Computed values

formula; case; theory; remark; result
amorphous Si₃N₄ slab bearing 4.3 NH₂ and 4.3 NH per square nanometer of surface; "etch step (*N)SiF3 + HF(g) + H2O(g) → *NH + H2O(g) + SiF4(g) (HF breaking the last Si-N back bond, with H2O as the proton's relay; once the site has reacted with 2 HF; the site also has a dative bond to *NH2), at the Si that starts bonded to F at 1.61, F at 1.61, F at 1.63, N at 1.72 and N at 2.15 Å, whose 1.72 Å bond breaks, 1.16 nm² cell"; r2SCAN+rVV10; "one patch of a glass that a learned potential made; one site of one small amorphous model; the surface is metastable, as it has a lower form"; "zero-point correction to the activation barrier (from the adsorbed state) -0.02 eV; zero-point correction to the co-adsorption energy of both molecules before reaction 0.14 eV"
clean Si(111)-2x2, adatom model; "reaction Si(SiH3)4(g) → Si(SiH3)3* + SiH3* (dissociative adsorption; Si(SiH3)3 goes to the Si adatom and SiH3 to the Si rest atom) at an adatom and the nearest rest atom (bare Si and bare Si), 1.54 nm² cell"; r2SCAN+rVV10; -; "zero-point correction to the activation barrier (from the adsorbed state) -0.01 eV; zero-point correction to the transition-state energy (relative to the separated reactants) -0.01 eV; zero-point correction to the adsorption energy before reaction 0.00 eV; zero-point correction to the reaction energy (from the separated reactants to the product) 0.04 eV"
α-cristobalite SiO2(101) with 4.9 single silanols per nm²; "etch step (*O)SiF3 + HF(g) + H2O(g) → *OH + H2O(g) + SiF4(g) (HF breaking the last Si-O back bond, with H2O as the proton's relay; once the site has reacted with 2 HF), 1.63 nm² cell"; r2SCAN+rVV10; -; "zero-point correction to the activation barrier (from an intermediate) -0.08 eV; zero-point correction to the transition-state energy (relative to the separated reactants) 0.15 eV; zero-point correction to the co-adsorption energy of both molecules before reaction 0.18 eV; zero-point correction to the reaction energy (from the separated reactants to the separated products) 0.07 eV"
Ge(111) whose top-layer Ge atoms each carry one F; "etch step (*Ge)2GeF2 + Cl2(g) → (*Ge)GeClF2 + *GeCl (Cl2 breaking the Ge-Ge back bond; once the site has reacted with 1 F2), 1.25 nm² cell"; r2SCAN+rVV10; an adsorbed atom starts beneath the surface; "zero-point correction to the activation barrier (from the adsorbed state) -0.01 eV; zero-point correction to the transition-state energy (relative to the separated reactants) 0.01 eV; zero-point correction to the adsorption energy before reaction 0.02 eV"
hexagonal La₂O₃(0001) hydroxylated to 10.0 OH/nm²; "reaction O-H* + O-La(OH)2* → (O)2La(OH)* + H2O (condensation; following O-H* + LaCp3 → O-La(C5H5)2* + CpH and then O-La(C5H5)2* + H2O → O-La(C5H5)(OH)* + CpH and then O-La(C5H5)(OH)* + H2O → O-La(OH)2* + CpH; the grafted La is bonded to one O and two OH of the surface), 1.20 nm² cell"; r2SCAN+rVV10; -; "zero-point correction to the activation barrier 0.00 eV; zero-point correction to the reaction energy (to the separated products) -0.04 eV"
chlorinated m-HfO₂(1̄11) with 9.2 Cl/nm²; ligand transfer Cl* + SiI(CH3)3 → I* + SiCl(CH3)3, which hands I to a top Hf atom (originally bonded to 4 O and 3 Cl), 1.31 nm² cell; r2SCAN+rVV10; includes the strain of a crowded layer; "zero-point correction to the activation barrier (from the adsorbed state) 0.01 eV; zero-point correction to the transition-state energy (relative to the separated reactants) 0.03 eV; zero-point correction to the adsorption energy before reaction 0.02 eV"